Simulation summary

compound	space group	case	functional	ionization potential (IP) [eV]
Sr<sub>2</sub>Sc<sub>2</sub>B<sub>4</sub>O<sub>11</sub>	#2	(102) face, terminated by O over O and 2 O, from the bulk band edges	DFT-HSE06	7.0
AgMnSnS4	Imma	(001) face, terminated by 2 S, with 2 Sn beneath, from the bulk band edges	DFT-r2SCAN	5.9
KCdZn2(BO3)2F	P-31c	(0001) surface, ending in half a plane of KF over Zn, from the bulk band edges	DFT-HSE06	6.2
TiS<sub>2</sub>	#194	(0001) face, terminated by S over Ti, from the bulk band edges	DFT-HSE06	6.3
MnCaSi	#129	(001) face, terminated by Ca over Si, from the bulk band edges	DFT-HSE06	2.3
PtMgBa<sub>3</sub>O<sub>6</sub>	#167	(10-11) face, terminated by Ba over O, from the bulk band edges	DFT-r2SCAN	3.8
Al<sub>4</sub>GaCuSe<sub>8</sub>	#111	(103) face, terminated by 2 Se over 2 Al, from the bulk band edges	DFT-r2SCAN	5.6
Ge5Si11	Cm	(001) surface, ending in Si over Si, Ge, Si, Si, Si, Si, Si and Si, from the bulk band edges	DFT-HSE06	5.0
Bi<sub>4</sub>Sb<sub>2</sub>S<sub>9</sub>	#15	(11-2) face, terminated by 3 S over 3 S and Bi<sub>4</sub>Sb<sub>2</sub>, from the bulk band edges	r2SCAN+rVV10	5.3
SrGa2S4	Fddd	(010) surface, ending in S over Ga, from the bulk band edges	DFT-r2SCAN	6.9
sulvanite-type VCu<sub>3</sub>Se<sub>4</sub>	-	(100) face, terminated by half a plane of Cu over 2 Se, from the bulk band edges	DFT-r2SCAN	4.5
beta-NbON	-	(001) face, terminated by N over O, from the bulk band edges	DFT-r2SCAN	7.1